Formula & System & Theory & ∠(Br–B–N)_max [degrees] \\
\hline
gaseous BBr3(NHMe2)⁺ & doublet, cation of: tribromo(dimethylamine)boron & ωB97X-D3(BJ) & 115 \\